Q: What does RPBE give for diffusion of the interstitial H along the Σ3 (111)[1-10] symmetric tilt grain boundary in CsCl-type RuAl (remark: not checked against measurements)?
A: The E_seg relative to the same defect in bulk RuAl (negative = bound) is -0.06 eV.

Q: What does LAK on r²SCAN geometries give for an O atom (bonded to 2 Ga and 1 Zn; 3.40 Å from the defect) at interstitial H (charge -1; as a hydroxyl; nearest metals Ga at 2.4 Å, Zn at 2.5 Å, Ga at 3.1 Å, Ga at 3.6 Å and Zn at 3.6 Å) in InGaZnO4 (amorphous, low density, 5.24 g/cm³) (remark: such values missed their lab check; a learned potential made the glass; it may ionize in a larger cell; metals trap two of the electrons, and in HSE06 such forms are almost never as stable as charge +1; includes a lasting rearrangement of the glass)?
A: The ¹⁷O C_Q is 4.82 MHz.

Task: estimate the HSE06 on r²SCAN geometries result for an O atom (bonded to 3 In; 3.86 Å from the defect) at an O vacancy holding one H (charge +1; as H on metal; the missing O was bonded to 3 In and 1 Zn; nearest metals In at 2.1 Å, In at 2.2 Å, Zn at 2.4 Å, In at 2.8 Å and In at 3.4 Å) in a-InGaZnO (In:Ga:Zn = 10:1:1) (remark: such values missed their lab check; a learned potential made the glass; the sign means little, as η is near 1).
Answer: ¹⁷O C_Q 4.78 MHz

Task: estimate the LAK ΔSCF on r²SCAN geometries result for a Ga atom (with a share of the trapped electrons; neighbours O at 1.92, 1.94 and 1.97 Å; nearest metal Ga at 2.87 Å; 1.43 Å from the defect) at an O vacancy (charge 0; the missing O was bonded to 4 Ga; nearest metals Ga at 1.4 Å, Ga at 2.0 Å, Ga at 2.1 Å, Ga at 2.2 Å and Ga at 3.4 Å) in amorphous Ga2O3 (remark: not checked against measurements; a learned potential made the glass).
Answer: Ga 2p chemical shift in binding energy, referenced to the average of all Ga sites in the defect-free film -0.95 eV

Task: estimate the scalar-relativistic LDA result for a neutral F atom interacting with a neutral As atom in vacuum (state: lowest found, energy reference: free atoms) (remark: not checked against measurements).
Answer: interatomic potential at 0.45 Å 811.5 eV, interatomic potential at 0.5 Å 594.6 eV, interatomic potential at 0.6 Å 339.1 eV, interatomic potential at 0.7 Å 203.7 eV, interatomic potential at 0.8 Å 119.1 eV and interatomic potential at 0.9 Å 66.80 eV

Q: What does B2GP-PLYP-D3(BJ)//ωB97X-D3(BJ) give for the gas-phase ion-pair formation e⁻ + InEtCl2 → InEtCl⁺ + Cl⁻ + e⁻ (remark: not checked against measurements)?
A: The minimum energy thermochemically required for the reaction at 0 K is 7.14 eV.

Q: What does r²SCAN-D4//ωB97X-D3(BJ) give for gas-phase negative ion formation via e⁻ + GeH(OH) → Ge(OH)⁻ + H (remark: not checked against measurements)?
A: The minimum energy thermochemically required for the reaction at 0 K is 2.05 eV.

Q: What does DFT-LDA give for vacancy-compensated Ba-doped Pca2₁ Hf0.5Zr0.5O2, Ba on 6.25% of cation sites and vacancies on 3.12% of O sites (film orientation (111), biaxial strain -2%, alloy model: one Hf15Zr15Ba2O62 SQS, domain state: single, tensor axes: 1 = long axis, 3 = P direction from the fluorite reference) (remark: not checked against measurements)?
A: The d33,eff of a clamped film along the film normal is -7.69 pm/V.

Task: estimate the r²SCAN+rVV10 result for a freestanding (010)-oriented Hf0.5Zr0.5O2 thin film 6 cation layers thick, cut from the ferroelectric orthorhombic Pca2_1 phase (polar axis: c, cation order: alternating Hf/Zr planes, cell: 1×2, adsorbates: none) (remark: not checked against measurements; it may have no barrier to the lower form; only metastable).
Answer: surface energy per unit area (mean of both faces) 2.2 J/m², total energy relative to the bulk m-phase (P21/c) 647.0 meV per cation, ΔE above the lowest-energy configuration found for the same film 87 meV per cation and magnitude of the vacuum potential step across the slab 0.00 eV

Task: estimate the HISS result for Ca incorporated on the Zr sublattice in monoclinic ZrO2 (P21/c, monoclinic) (spin-polarized, total moment 0 μB at charge state 0 and 1 μB at charge state -1) (remark: one charge is never the lowest (negative U); from an extrapolated curve; such values missed their lab check).
Answer: ΔE_rel at q = 0, initial geometry q = -1 3.66 eV

Q: What does rev-vdW-DF2 give for the dissociation of adsorbed CH2N into adsorbed CH2 and N on Ru(10-11) (remark: this method missed its lab check)?
A: The activation energy from the adsorbed reactant is 1.20 eV.

Task: estimate the r²SCAN + SOC + Boltzmann transport with a constant mean free path result for YRh2Si (P63/mmc) (r2SCAN structure) (remark: not checked against measurements).
Answer: transverse ordinary magnetoresistance Δρ/ρ0 (three-axis mean, B × mean free path = 100 T·nm) 5.6 %, transverse ordinary magnetoresistance Δρ/ρ0 (three-axis mean, B × mean free path = 1000 T·nm) 100 %, longitudinal Lorentz-force magnetoresistance Δρ/ρ0 (three-axis mean, B × mean free path = 100 T nm) 2.1 % and longitudinal Lorentz-force magnetoresistance Δρ/ρ0 (three-axis mean, B × mean free path = 1000 T nm) 22 %

Q: What does B2GP-PLYP-D3(BJ)//ωB97X-D3(BJ) give for the gas-phase dissociative ionization e⁻ + n-C6H14 → CH3CHCH2CH2CH2CH3⁺ + H + 2 e⁻ (parent molecule: hexane) (remark: this method's mean absolute error is over its lab check's limit)?
A: The minimum energy thermochemically required for the reaction at 0 K is 11.06 eV.

Q: What does DFT-LDA give for AlN (wurtzite), La content 16.7% of all cation sites, La in alternate (0001) layers only (unstrained Al40La8N48 supercell) (remark: not checked against measurements)?
A: The a lattice parameter is 3.221 angstrom and the c is 5.182 angstrom.

Task: estimate the rev-vdW-DF2 result for Ni_Al antisite 4.2 Å below the Al/Ni-terminated NiAl(110) surface (remark: this method missed its lab check on pure metals).
Answer: substitution energy relative to bulk Al and ferromagnetic bulk Ni 1.08 eV

Q: What does a collision-limit estimate on PBE0-D3(BJ) give for the gas-phase reaction SnCl2(NH2Me) → SnCl2 + MeNH2 (remark: not checked against measurements)?
A: The upper limit of log10 k∞ (k∞ in s⁻¹) at 200 °C is 6.2, the upper limit of log10 k∞ (k∞ in s⁻¹) at 300 °C is 8.3 and the upper limit of log10 k∞ (k∞ in s⁻¹) at 400 °C is 9.7.

Task: estimate the r²SCAN ΔSCF on r²SCAN+rVV10 geometries result for a surface O atom (bonded to Zn, and to Si of the adsorbate; 0.1 Å above the adsorbate-free surface's top heavy atom) beside the adsorbed product of the step O-H* + SiMe3(NMe2) → O-SiMe3* + HNMe2 on hydroxylated w-ZnO(0001) with a bridging OH coverage of 5.6 nm⁻² (0.92 nm⁻² coverage) (remark: its lab check passed, but had no case like this; the slab has an unscreened polarization field; the product may have lower forms).
Answer: final-state (screening) contribution to the O 1s binding energy shift from the substrate line 0.53 eV

Q: What does r2SCAN meta-GGA give for an O atom (bonded to 3 In and 1 Ga; 3.03 Å from the defect) at interstitial H (charge -1; as H on metal; nearest metals In at 1.9 Å, In at 2.3 Å, In at 2.7 Å, In at 3.2 Å and Ga at 3.4 Å) in amorphous InGaO_x (In/Ga = 1/1) (remark: not checked against measurements; a learned potential made the glass; usually not the lowest form at this charge; without the cell's charged background, about 0.2 eV higher per unit of positive charge; with the core hole its sign may differ)?
A: The ΔEB(O 1s, initial state) with respect to the pristine-film O average is 0.53 eV and the initial-state O 1s core-level binding energy shift relative to the same atom in the defect-free structure is -0.27 eV.

Q: What does r²SCAN+rVV10 give for the reaction CH3* + H* → CH4(g) (recombinative desorption) at two bonded surface atoms (Ga-CH3 and As-H) on otherwise clean Al0.5Ga0.5As(110) (1.36 nm² cell) (remark: not checked against measurements; one random arrangement of the alloy)?
A: The reaction energy to the separated products is -0.15 eV, the energy of reaction to the adsorbed products (desorption not included) is -0.34 eV and the desorption energy E_des (gaseous product) is 0.18 eV.

Q: What does HSE06 on r²SCAN geometries give for an O atom (neighbours Ga at 1.95 Å (which has 4 O), In at 2.11 Å (5 O), In at 2.21 Å (5 O), In at 2.35 Å (6 O); 2.15 Å from the defect) at an O vacancy (charge +1; the missing O was bonded to 4 In; nearest metals In at 2.1 Å, In at 2.2 Å, In at 2.4 Å, In at 2.5 Å and Ga at 3.4 Å) in amorphous InGaO_x (In/Ga = 2/1) (remark: a learned potential made the glass; it may ionize in a larger cell; this form is never the stable one in HSE06)?
A: The s-orbital spin population in the atom's PAW sphere is 0.009 electrons and the np↑ − np↓ within the atomic PAW sphere is 0.028 electrons.

Task: estimate the r2SCAN meta-GGA result for a neutral vacant Si site in titanium silicide TiSi (Pnma, orthorhombic) (Si chemical potential set to that of the pure element) (remark: not checked against measurements).
Answer: defect formation energy 2.8 eV

Q: What does PBEsol on rescaled r²SCAN geometries give for F at an interstitial site in TiAl3 intermetallic (I4/mmm, tetragonal) (p(HF) = p(H2) = 1 bar, assuming no compound formation) (remark: not checked against measurements)?
A: The log10 of the fluorine solubility (atoms per host atom) at 100 °C is -23.9, the log10 of the fluorine solubility (atoms per host atom) at 400 °C is -15.1 and the log10 of the fluorine solubility (atoms per host atom) at 800 °C is -11.0.

Q: What does rev-vdW-DF2//r²SCAN+rVV10 give for the reaction SiMe3(NMe2) → SiMe3* + NMe2* (SiMe3(NMe2) = (dimethylamino)trimethylsilane) on bare noncrystalline Al2O3 (1.11 nm² supercell) (remark: not checked against measurements; one patch of a glass that a learned potential made)?
A: The reaction energy from the separated reactants to the adsorbed products is -1.97 eV.

Q: What does r2SCAN meta-GGA give for the Σ37 (610)[001] symmetric tilt grain boundary in diamond-cubic Si (remark: from thin grains and few k-points, so it can be tenths of an eV off)?
A: The calculated gap energy Eg is 1.14 eV.